Simulation summary

formula	space group	case	method	remark	result
AgHg2InS4	I-42m, #121	temperature: 300	Boltzmann equation in the hybrid HSE06	-	average lattice thermal conductivity at 300 K (HSE06) 1.1 W/mK; HSE06 Boltzmann-transport lattice thermal conductivity κ_l along the poorest-conducting direction at 300 K 1.04 W/mK; lattice thermal conductivity anisotropy ratio κ_max/κ_min at 300 K (BTE, HSE06) 1.03; HSE06-BTE average phonon linewidth normalized by frequency at 300 K 3.95 %; wave-like tunneling fraction of κ_L at 300 K from the Boltzmann transport equation with HSE06 10.10 %
KCuTe2	P2_1/c, #14	temperature: 300	Boltzmann equation in the hybrid HSE06	-	average lattice thermal conductivity at 300 K (HSE06) 0.80 W/mK; HSE06 Boltzmann-transport lattice thermal conductivity κ_l along the poorest-conducting direction at 300 K 0.35 W/mK; lattice thermal conductivity anisotropy ratio κ_max/κ_min at 300 K (BTE, HSE06) 2.81; HSE06-BTE average phonon linewidth normalized by frequency at 300 K 3.85 %; wave-like tunneling fraction of κ_L at 300 K from the Boltzmann transport equation with HSE06 10.75 %
Rb2InGe4As7	Cm	-	Boltzmann equation in the hybrid HSE06	k-mesh untested	average lattice thermal conductivity at 300 K (HSE06) 1.26 W/mK
ZrSi2O6	C2/c	temperature: 300	Boltzmann equation in the hybrid HSE06	-	average lattice thermal conductivity at 300 K (HSE06) 3.33 W/mK; HSE06 Boltzmann-transport lattice thermal conductivity κ_l along the poorest-conducting direction at 300 K 3.16 W/mK; lattice thermal conductivity anisotropy ratio κ_max/κ_min at 300 K (BTE, HSE06) 1.10; average frequency-normalised phonon broadening at 300 K at the HSE06 level 2.3 %; wave-like tunneling fraction of κ_L at 300 K from the Boltzmann transport equation with HSE06 15.36 %